DFT results

Within r2SCAN+rVV10, a rearranged form of α-cristobalite SiO2(101) with NH2, after replacing 3.7 NH2 per nm² by Cl (cell area 1.63 nm²) (remark: the surface is metastable, as it has a lower form) is found to have an initial mean Bader charge of surface Si later bonded to 1 added Cl of 3.33 e, an avg. Bader partial charge, surface Si carrying 1 added Cl, after modification of 3.30 e, an average initial length of the Si–O back bonds left unbroken by the modification, for surface Si atoms that bond to 1 added Cl of 1.622 Å and a final mean length of surviving Si–O back bonds at surface Si coordinated by 1 added Cl of 1.611 Å.